the reaction Ti(N(CH3)2)Cp(NH)* → Ti(N(CH3)2)CpN* + H* on N/Ti-terminated TiN(100) was studied in rev-vdW-DF2, where its stretched N-H bond length in the TS geometry (bond breaking) equals 1.40 Å, its magnitude of the TS imaginary frequency with the slab atoms held fixed equals 1429 cm-1, its net adsorbate charge at the transition state from Bader analysis equals -0.29 e and its ΔE_ZPE‡ for the forward reaction equals -0.13 eV.